Calculated properties

YSc2Ir3 (P4/mmm), (110) surface, 9.2 Å film | DFT-LDA (remark: doubtful: it includes the strain energy of another functional's geometry) | surface energy 2.20 J/m²
orthorhombic ScIrGa2(110) slab (Cmcm), d_slab = 11.5 Å | HSE06 hybrid DFT | calculated band gap 0.00 eV
tetragonal La4GeAs2 (I-42d) | MS-PBEl | density of states within about 0.4 eV of the Fermi level 0.794 states/eV per atom
cubic ordered RbCd0.5Zn0.5F3 (Fm-3m) | DFT (PBEsol) | median energy of the optical transitions 13.50 eV
Ta2CN (Cmc21), neutral Ta vacancy, 32-atom cell | HSE06 hybrid DFT | density of states within about 0.4 eV of the Fermi level 0.345 states/eV per atom
trigonal Sr2Mg6Sn3 (P31m), neutral magnesium-on-tin antisite (MgSn), 33-site supercell | r2SCAN meta-GGA | mean outward shift of the defect site's first shell of neighbours 0.032 Å | largest shift of a host atom 0.171 Å
cubic rhenium(VI) oxide | SOGGA | density of states within about 0.4 eV of the Fermi level 0.214 states/eV per atom
hexagonal ordered Hf0.125Zr0.875N (P-6m2), carbon atom occupying a nitrogen lattice site (CN) (site 2 of 4), x_C = 4.17% | r2SCAN meta-GGA | density of states within about 0.4 eV of the Fermi level 0.256 states/eV per atom